Simulation summary

Formula	Case	Theory	Remark	Result
F/AlN(0001) at θ = 0.75 F per surface Al	surface Al atom (bonded to 3 N, and to O of the adsorbate; 1.7 Å below the adsorbate-free surface's top heavy atom) beside intact adsorbed EtOH, at a coverage of 1.00/nm²	r²SCAN ΔSCF on r²SCAN+rVV10 geometries	its lab check passed, but had no case like this; the slab has an unscreened polarization field; the slab's own field lowers the top's lines by roughly 0.55 eV against the substrate's; a bond of the surface opens	Al 2p3/2 core-level shift with respect to the substrate line 0.29 eV; Al 2p3/2 CLS in the initial-state approximation, relative to the substrate peak 0.04 eV
hydroxylated α-Al₂O₃(0001) substrate with 5.1 × 10¹⁴ terminal and 5.1 × 10¹⁴ bridging OH groups per cm²	surface Al atom (bonded to 4 O, and to O of the adsorbate; 1.6 Å below the adsorbate-free surface's top heavy atom) beside intact adsorbed acetic acid, at a coverage of 0.73/nm²	HSE06 ΔSCF on r²SCAN+rVV10 geometries	a bond of the surface opens	Al 2p3/2 core-level shift with respect to the substrate line 0.76 eV